Simulation summary

TiN(111) with NH adsorbed at 100% of the lattice positions that the next N atoms would occupy, S atom (in F4S, which has no bond to the surface; bonded to 4 F) of reacted SF6 (split into F4S (with no bond to the surface) and 2 × F (on Ti)), surface coverage 1.08 nm⁻² | PBEsol ΔSCF on r²SCAN+rVV10 geometries (remark: its lab check passed, but had no case like this; an idealized termination; other products may be lower; a charge-transfer final state, so the main line may lie higher) | E_B(S 2p3/2) (E_F = 0, calibrated to one experimental line): 168.19 eV